According to r2SCAN+D3(BJ), V6TeSe3 (Amm2) has a D$_{calc}$ of 6.562 g/cm^3, a mean NN distance of 2.552 angstrom, a unit-cell parameter a of 4.496 angstrom, a b lattice parameter of 4.496 angstrom, a unit-cell edge length c of 16.78 angstrom and an average nearest-neighbor distance around Te (CN = 5) of 2.746 angstrom. At the GGA-PBEsol level, a S dopant on a P site ($\mathrm{S_{P}}$) in SrCuP (P6$_3$/mmc, #194) (1 in every 8 substituted) shows a density of states within about 0.4 eV of the Fermi energy of 0.305 states/eV per atom.